DFT results

formula & space group & case & functional & remark & net magnetization [μB/atom] \\
\hline
CoNiAl2 & P4/mmm & - & DFT (PBEsol) & - & 0.06 \\
vanadium monoselenide & P6$_3$/mmc & - & r2SCAN meta-GGA & not the ground state & 1.50 \\
Ti-In compound TiIn$_2$ & P4/mmm & - & DFT-LDA & - & 0.09 \\
HfZrV$_2$N$_4$ (hafnium zirconium vanadium nitride) & Cmmm & in the HfZrTi$_2$N$_4$ lattice & DFT (PBEsol) & - & 0.30 \\
Rh-Cu-Ag compound RhCuAg$_2$ & P4/mmm & - & DFT-LDA & - & 0.07 \\
C15 Laves phase BaRh$_2$ & - & - & DFT-LDA & doubtful & 0.00 \\
CoAl & Pm-3m & on the lattice of IrAl & DFT (PBEsol) & - & 0.00 \\
Ti-Fe compound TiFe & Pm$\bar{3}$m & in the TiRe lattice & DFT (PBEsol) & - & 0.00 \\
B2 NiZn & - & in the NiAl lattice & DFT (PBEsol) & - & 0.00 \\
L11 CuNi & R$\bar{3}$m & - & DFT (PBEsol) & - & 0.06 \\
Pt-Rh-Cu compound PtRhCu$_2$ & I$\bar{4}$m2 & in the PtAgCu$_2$ lattice & revPBE & - & 0.21 \\
Mg-Ni-Bi compound MgNiBi & F$\bar{4}$3m & in the MgNiSb lattice & DFT-LDA & - & 0.00 \\